{"compound": "a single Cu adatom on one layer of pseudomorphic Nb on Ta(110)", "method": "DFT (PBEsol)", "remark": "not checked against measurements; the added element's arrangement is assumed", "hopping diffusion barrier in the easiest direction [eV]": 0.288}
{"compound": "AlN", "system": "substitutional carbon impurity at the nitrogen site (C_N), charge +2, spin 1/2, about Cs symmetry, nucleus: C with 1 N at 1.59 Å and 4 Al at 1.95 to 2.30 Å, part of the defect and with the most spin", "method": "DD-PBE0 on HSE06 geometries", "remark": "this charge is never the stable one; the ground state is unsure", "isotropic ¹³C hyperfine coupling a [MHz]": 45.2, "axial ¹³C hyperfine coupling b (A∥ = a + 2b) [MHz]": 55.9, "net spin on the atom (in its Voronoi cell) [electrons]": 0.606}
{"compound": "decomposition of surface-bound CH3N to CH2N* and H* on Ru/Si-terminated CsCl-type RuSi (110)", "method": "RPBE//rev-vdW-DF2", "remark": "not checked against measurements", "reaction energy (each species adsorbed separately) [eV]": 0.36}
{"compound": "B2 adsorbed on Si-terminated MnP-type RhSi(011) (axes b < a < c)", "method": "RPBE//rev-vdW-DF2", "remark": "the same calculation in rev-vdW-DF2 missed its lab check", "formation energy (against BH3(g) and H2(g)) [eV]": -0.23}
{"compound": "Cu substituting for Si at the Σ5 (001) twist grain boundary in diamond-cubic Si", "system": "substituting on the most compressed Si site, charge 0, one solute atom per 1.48 nm²", "method": "r2SCAN meta-GGA", "remark": "not checked against measurements", "segregation energy from a substitutional site in bulk Si (negative if bound) [eV]": -1.10}
{"compound": "BH3 adsorbed on bare Co(0001)", "system": "coverage 1.19 per nm², intact", "method": "vdW-DF2", "remark": "the same calculation in r2SCAN+rVV10 missed its lab check", "adsorption energy (against half a free B2H6 molecule) [eV]": -0.55}
{"compound": "an adlayer of SiH on Mo(110)", "system": "1.12 nm² cell", "method": "rev-vdW-DF2", "work function (0.9 per nm²) [eV]": 4.88, "mean Bader charge per adsorbate (0.9 per nm²) [e]": -0.33, "work function (2.7 per nm²) [eV]": 4.90, "mean Bader charge per adsorbate (2.7 per nm²) [e]": -0.28, "work function (5.3 per nm²) [eV]": 4.76, "mean Bader charge per adsorbate (5.3 per nm²) [e]": -0.23}
{"compound": "a-InZnO (In:Zn = 1:3)", "system": "Zn atom (bonded to 5 O; 3.21 Å from the defect) at an O vacancy holding two H (charge 0; as two H on metals; the missing O was bonded to 1 In and 3 Zn; nearest metals Zn at 1.9 Å, Zn at 2.1 Å, Zn at 2.2 Å, In at 2.3 Å and Zn at 3.0 Å)", "method": "HSE06 on r²SCAN geometries", "remark": "such values missed their lab check; a learned potential made the glass", "quadrupole coupling C_Q of ⁶⁷Zn [MHz]": 21.1}
{"compound": "borophosphosilicate glass with three B and two P to 14 Si (modelled as Si28B6P4O75)", "system": "reaction P-O + HF → P-F + H-O of one molecule with one P-O bond, at one 1.57 Å bond picked as typical, with the attacked P bonded to 4 O, and the leaving O to 1 P and 1 Si at an angle of 134° to the bond", "method": "transition-state theory on r²SCAN+rVV10", "remark": "not checked against measurements; the glass is a bond-switching model; other bonds change too; the highest of 2 saddles; the H passes by way of another atom; a higher saddle may lie on the way; no tunnelling or back reaction", "log10 of the prefactor in s⁻¹ (including the zero-point term, 900 °C)": 12.4}
{"compound": "corundum (Al2O3)", "system": "germanium-vacancy pair (Ge_Al–V_Al), charge -2, atom: Ge with 6 O at 1.85 to 1.94 Å, part of the defect", "method": "r²SCAN ΔSCF", "remark": "such values missed their lab check", "core-level Ge 2p binding-energy shift (relative to Ge on Al's site at charge +1) [eV]": -1.58, "initial-state part of the Ge 2p shift (relative to Ge on Al's site at charge +1) [eV]": -1.63, "final-state (screening) part of the Ge 2p shift (relative to Ge on Al's site at charge +1) [eV]": 0.05}
{"compound": "SF6/monoclinic ZrO2(-111) adsorption system, bare surface", "system": "intact molecule, surface coverage 0.75 nm^-2", "method": "r²SCAN+rVV10", "net Bader charge on the adsorbate [e]": -0.03, "vacuum level shift on adsorption [eV]": -0.32}
{"compound": "transition state in the aqueous cleavage of the Ta-N bond of TaO(OH)2-NHTaO(OH)2 (a cluster model of the oxidised surface of a nitride of Ta) by acid hydrolysis with H3O⁺", "system": "3 further explicit waters, etchant at 1 mol/L, hydrolysis; at this point: Ta-N breaks", "method": "ωB97M-V/SMD//B3LYP-D4", "Ta-N Wiberg bond order (bond to the leaving group)": 0.04, "intrinsic atomic orbital charge on the central Ta [e]": 2.06, "intrinsic atomic orbital charge on the leaving N [e]": -0.93}